Computed values

Calculations on Ba2YAlO5 (Imma) with SCAN+rVV10 (remark: doubtful: it includes the strain energy of another functional's geometry) yield a ΔEf of -3.5 eV atom⁻¹.

With r²SCAN, we obtain for monoclinic As1 Mg1 P1 Si1 (Cc, #9) a ΔEf of -0.5 eV atom⁻¹.

With HSE06, we obtain for orthorhombic Br4 F4 K3 Rb1 (Amm2, #38) a ΔEf of -1.9 eV atom⁻¹.

With r²SCAN, we obtain for tetragonal Ag2 Si1 Sn1 (P4/mmm, #123) a ΔEf of 0.4 eV atom⁻¹.